Simulation summary

unsupported 8-cation-layer Hf₀.₅Zr₀.₅O₂ (100) slab cleaved from the tetragonal P42/nmc phase, indexed on a 3.6 × 3.6 × 5.2 Å cell, Hf and Zr in alternate planes, with 1 NH3 taken up on each face per 37 Å² cell by r2SCAN+rVV10 (remark: not checked against measurements; it may have no barrier to the lower form; only metastable) -> effective coordination number in cation layer 1 from the surface, averaged over both faces 5.9, effective coordination number in cation layer 2 from the surface, averaged over both faces 7.0, effective coordination number in cation layer 3 from the surface, averaged over both faces 6.4, effective coordination number in cation layer 4 from the surface, averaged over both faces 6.6